Simulation summary

Compound, Symmetry, Theory, Result
Pr2MgGe2, P4/mbm, r2SCAN meta-GGA, ρλ figure of merit along the worst transport axis 41.0 ×10⁻¹⁶ Ω m²
Sr₂Rh₁₂P₇, "P3̄, No. 147", r2SCAN meta-GGA, unscreened intraband plasma energy 2.14 eV; lowest of the three principal unscreened plasma energies 1.97 eV; lowest volume plasmon energy Ep 18.26 eV; solar absorptance αs (opaque) 45 %; luminous transmittance of a 10 nm thick film 22 %; width of the photon-energy range with hyperbolic dispersion 0.00 eV